Computed values

## PdAu$_{6}$In$_{2}$ in C2/m
GGA-PBEsol results
heat of formation: -0.20 eV/atom

## RuAl$_{2}$ in Cmcm
GGA-PBEsol results
heat of formation: -0.61 eV/atom

## C$_{16}$H$_{11}$ISe in P1
r2SCAN+D4 results
heat of formation: 0.01 eV/atom

## MgSnS$_{2}$ in P4/nmm
DFT-LDA results
remark: doubtful: it includes the strain energy of another functional's geometry
heat of formation: -1.11 eV/atom

## Al$_{5}$P$_{2}$Bi$_{3}$ in Imm2
GGA-PBEsol results
heat of formation: -0.10 eV/atom

## InCuRbF₆ in #149
rSCAN results
remark: doubtful: it includes the strain energy of another functional's geometry
heat of formation: -2.49 eV/atom

## NbCo$_{4}$Al$_{3}$ in P4/mmm
HSE results
heat of formation: -0.30 eV/atom

## SrNiSeO$_{6}$ in P312
MS1 results
heat of formation: -1.45 eV/atom

## HfTiRu$_{3}$ in P4mm
r²SCAN results
remark: doubtful: it includes the strain energy of another functional's geometry
heat of formation: -0.22 eV/atom

## Pd$_{4}$Cu in I4/m
MACE-MPA-0 (machine-learned potential) results
heat of formation: -0.04 eV/atom

## C8H6S2 in P21/c
HSE06+D3(BJ) results
heat of formation: 0.04 eV/atom

## La$_{3}$YSc$_{2}$O$_{9}$ in P3m1
HSE results
heat of formation: -3.53 eV/atom